We ran r2SCAN meta-GGA on tetragonal Y$_{2}$Pt$_{3}$GeSi$_{4}$ (P-4m2) and found that its electrons per atom (filled shells, Ge 4p) is 2.7, its band centre from the Fermi level (filled shells, Ge 4p) is -5.07 eV, its electrons per atom (filled shells, Si 3p) is 2.8 and its band centre from the Fermi level (filled shells, Si 3p) is -4.49 eV.
When triclinic Na$_{2}$Mg(SeO$_{4}$)$_{2}$·2H$_{2}$O (P-1) is calculated with r2SCAN meta-GGA, the electrons per atom (filled shells, H 1s) is 0.4, the band centre from the valence band top (filled shells, H 1s) is -6.60 eV, the electrons per atom (filled shells, Se 4p) is 1.4, the band centre from the valence band top (filled shells, Se 4p) is -4.96 eV, the electrons per atom (filled shells, O 2p) is 5.0 and the band centre from the valence band top (filled shells, O 2p) is -2.18 eV.
When rhombohedral La$_{2}$Rh$_{3}$As (R-3m) is calculated with r2SCAN meta-GGA, the absorption of a small sphere in water (400 to 700 nm) is 15 μm²/μm³ and the absorption of a small sphere in water (700 to 1350 nm) is 5.1 μm²/μm³.
We ran r²SCAN+U on Ca2CeMoO6 (P21/c) and found that its mean Bader basin volume (Ca) is 12.0 Å³, its mean Bader basin volume (Ce) is 15.4 Å³, its mean Bader basin volume (Mo) is 10.6 Å³ and its mean Bader basin volume (O) is 14.0 Å³.
When monoclinic Na$_{3}$PrHo$_{2}$Se$_{6}$ (C2/m) is calculated with HSE06 hybrid DFT (remark: 4f levels left out), the computed band gap is 2.59 eV.
When rhombohedral NaScNb(PO$_{4}$)$_{3}$ (R3c) is calculated with r2SCAN meta-GGA, the formation energy is -2.78 eV per atom.
When orthorhombic Cu$_{2}$MoO$_{4}$ (Fddd) is calculated with r2SCAN meta-GGA, the electron mass (along a) is 0.53 m_e, the electron mass (along c) is 0.78 m_e and the electron mass (along b) is 2.4 m_e.
When Ti4CuGa3 (P4/mmm) is calculated with r2SCAN meta-GGA, the log moment slope with log volume is 1.30 and the hydrostatic bulk modulus is 128 GPa.